DFT results

According to PBEsol, Ca2InIr2 (space group Immm, #71) has a bulk modulus B_0 of 92 GPa.
According to r²SCAN, SrAs (space group P-62m) has a bulk modulus B_0 of 43 GPa.
According to r2SCAN+rVV10, Bi4InSb3Sn4 (space group P3m1, #156) has a bulk modulus B_0 of 38 GPa.
According to r2SCAN+U, O3VZr (space group R3c, #161) has a bulk modulus B_0 of 174 GPa.
At the r²SCAN level, TiV2Ni6 (space group Immm) shows a bulk modulus B_0 of 211 GPa.
According to r²SCAN, Ga11O48Ti2V11 (space group P1, #1) has a bulk modulus B_0 of 168 GPa.
At the r2SCAN+rVV10 level, CsPbSb (space group P6_3mc, #186) shows a bulk modulus B_0 of 22 GPa.
At the r²SCAN level, C3LuW2 (space group P6_3/mmc, #194) shows a bulk modulus B_0 of 294 GPa.
At the r²SCAN level, Nb2O3Re (space group P4/mmm, #123) shows a bulk modulus B_0 of 280 GPa.
At the r²SCAN level, Be3Pd2Si (space group P6_3/mmc, #194) shows a bulk modulus B_0 of 176 GPa.
At the r2SCAN+rVV10 level, RbPrSe4 (space group C2) shows a bulk modulus B_0 of 31 GPa.
At the r²SCAN level, Ac2CuSbTe5 (space group Pnma, #62) shows a bulk modulus B_0 of 37 GPa.
At the r²SCAN level, Al2GaP3 (space group Amm2, #38) shows a bulk modulus B_0 of 80 GPa.
According to r2SCAN+rVV10, CdGaInP4Sn (space group P222, #16) has a bulk modulus B_0 of 73 GPa.
According to r²SCAN, InNa4Pt (space group P6_3/mmc, #194) has a bulk modulus B_0 of 20 GPa.
According to r²SCAN, Co2NPV3 (space group P4/mmm, #123) has a bulk modulus B_0 of 207 GPa.
At the r²SCAN level, MgPt5Si (space group P4/mmm) shows a bulk modulus B_0 of 211 GPa.
According to r2SCAN+rVV10, ZnPt2Te2 (space group R-3m) has a bulk modulus B_0 of 76 GPa.
At the r2SCAN+U level, MgNiMnF6 (space group P21/c) shows a bulk modulus B_0 of 99 GPa.
According to r2SCAN+U, MnTiO4 (space group Pmc21) has a bulk modulus B_0 of 134 GPa.
According to r²SCAN, La3AlO5 (space group P4/mmm) has a bulk modulus B_0 of 160 GPa.
At the r2SCAN+U level, BeO3Ti2 (space group P-62m, #189) shows a bulk modulus B_0 of 175 GPa.
According to r²SCAN, CoO3Pt (space group R-3, #148) has a bulk modulus B_0 of 198 GPa.
At the r2SCAN+rVV10 level, N2SbTa (space group R-3m, #166) shows a bulk modulus B_0 of 161 GPa.
According to PBEsol, In2Nb3Tc4 (space group I4/mmm, #139) has a bulk modulus B_0 of 162 GPa.
According to r²SCAN, CaZr4(PO4)6 (calcium zirconium phosphate) (space group R-3, #148) has a bulk modulus B_0 of 93 GPa.
According to r2SCAN+U, Tl2NiGeO6 (space group P21/c) has a bulk modulus B_0 of 179 GPa.
At the r²SCAN level, B4GeNTi4 (space group P6_3/mmc, #194) shows a bulk modulus B_0 of 220 GPa.
According to r²SCAN, BCuS2 (space group Pca2_1, #29) has a bulk modulus B_0 of 122 GPa.
At the PBEsol level, Ag2Ca (space group Imma, #74) shows a bulk modulus B_0 of 59 GPa.
At the r²SCAN level, Al2GeZn (space group P4/mmm, #123) shows a bulk modulus B_0 of 80 GPa.
According to r²SCAN, AgLiS4Sc2 (space group Imma, #74) has a bulk modulus B_0 of 71 GPa.